Calculated properties

a shorted capacitor of tetragonal (P4mm) BaTiO3 (001) on SrO-ended SrRuO3(001) and under Pt(001) (17 cation planes thick, ending in TiO2, cubic perovskite SrRuO3 and fcc Pt strained to fit the film, abrupt single-domain model, polarized away from the top interface, planes counted from the interface that the polarization points away from) was studied in r²SCAN+rVV10 (remark: not checked against measurements), where its DOS at the Fermi level in cation layer 1 equals 0.093 per eV per cation, its DOS at the Fermi level in cation layer 2 equals 0.0086 per eV per cation, its DOS at the Fermi level in cation layer 3 equals 0.0072 per eV per cation, its DOS at the Fermi level in cation layer 4 equals 0.00018 per eV per cation, its DOS at the Fermi level in cation layer 5 equals 0.00036 per eV per cation and its DOS at the Fermi level in cation layer 6 equals 5.2e-06 per eV per cation.